DFT results

We ran HSE06-D3(BJ)//r2SCAN+rVV10 on the reaction CaCl2(py)* + 2 H* (on O) → Ca vacancy holding 2 H + CaCl2(py)(g) (py = pyridine) at a top Ca atom (originally bonded to 5 O) on bare CaO(100) surface (1.37 nm² cell) (remark: not checked against measurements; a state may be metastable) and found that its etch product desorption energy is 4.70 eV.

We ran ωB97M-V//r2SCAN+rVV10 on the reaction In(PEt3)* + 3 F* → In vacancy + InF3(PEt3)(g) at a top In atom (originally bonded to 6 F) on InF3(01-12) (1.17 nm² cell) (remark: not checked against measurements) and found that its etch product desorption energy is 4.64 eV.

We ran r2SCAN+rVV10 on the reaction Al(en)* + 3 F* → Al vacancy + AlF3(en)(g) (en = ethylenediamine) at a top Al atom (originally bonded to 6 F) on α-AlF3(01-12), six-coordinated site (1.92 nm² cell) (remark: not checked against measurements) and found that its etch product desorption energy is 7.57 eV.

When the reaction Ga(acnac)3* → Ga vacancy + Ga(acnac)3(g) (acnac = 4-iminopent-2-en-2-olate) at a top Ga atom (originally bonded to 5 F) on fivefold site of GaF3(01-12) (2.01 nm² cell) is calculated with RPBE//r2SCAN+rVV10 (remark: not checked against measurements; a state may be metastable), the etch product desorption energy is 0.20 eV.

When the reaction YBr* + 2 F* → Y vacancy + YF2Br(g) at a top Y atom (originally bonded to 8 F) on YF3(010) (1.66 nm² cell) is calculated with RPBE//r2SCAN+rVV10 (remark: not checked against measurements), the etch product desorption energy is 3.18 eV.

When the reaction Si(HCOO)4* + 4 H* (on O) → Si vacancy holding 4 H + Si(HCOO)4(g) at a top Si atom (originally bonded to 4 O) on a-SiO2 with free OH at 1.4 per nm² (1.45 nm² cell) is calculated with ωB97M-V//r2SCAN+rVV10 (remark: not checked against measurements; a state may be metastable; another Si also takes a fifth neighbour, which the equation doesn't show; one patch of a glass that a learned potential made; the site is in a strained three-membered ring; the surface is metastable, as it has a lower form), the etch product desorption energy is 2.04 eV.

When the reaction Zr(en)* + 4 F* → ZrF4(en)(g) (en = ethylenediamine) at the added Zr atom (originally bonded to 6 F) on β-ZrF4(100) with one added ZrF4 unit (1.54 nm² cell) is calculated with ωB97M-V//r2SCAN+rVV10 (remark: not checked against measurements), the etch product desorption energy is 3.36 eV.

When the reaction Sr(en)* + 2 F* → Sr vacancy + SrF2(en)(g) (en = ethylenediamine) at a top Sr atom (originally bonded to 7 F) on SrF2 surface with (111) orientation (1.29 nm² cell) is calculated with HSE06-D3(BJ)//r2SCAN+rVV10 (remark: not checked against measurements), the etch product desorption energy is 6.19 eV.